First-principles data

CdZr (space group Pmma) by r²SCAN -> volume 21.5 Å³ per atom
Ga₂Ra (space group P6/mmm) by r²SCAN -> phonon-limited resistivity at 300 K along the best direction 87.93 μΩ cm, ratio of the highest to the lowest resistivity by direction 1.58, phonon-limited resistivity at 77 K by Ziman's formula in r2SCAN 20.28 μΩ cm, rise of the phonon-limited resistivity with temperature at 300 K in r2SCAN 0.35 % per K, Drude lifetime of the electrons at 300 K in r2SCAN 6.9 fs, plasma energy in r2SCAN 2.66 eV
La2O2(C4O4) (space group C2/m) by r²SCAN -> electronic permittivity by r2SCAN 3.75
MoTiHf (space group Imma) by r²SCAN -> net magnetic moment 0.00 μB per atom
Li2CdGeTe4 (space group I-4) by HSE -> calculated least direct gap 2.06 eV
InZr₃H (space group Pm-3m) by r²SCAN -> calculated band gap 0.00 eV
SnICl (space group Pmn2₁) by r2SCAN, of the electrons alone, at long wavelengths -> birefringence 0.280, refractive index 2.478
ordered GaSb₀.₂P₀.₈ (space group Imm2) by a calculation of effective masses (r2SCAN on HSE06's structure, without spin-orbit coupling) -> hole mass in the lightest direction 0.11 mₑ, hole mass in the heaviest direction 31.46 mₑ, holes' distance to the next band at their edge 1.14 eV, electrons' least distance to the next band, among the states near their edge 0.12 eV, holes' least distance to the next band, among the states near their edge 0.55 eV, mean mass of the heavier carrier in r2SCAN 0.30 mₑ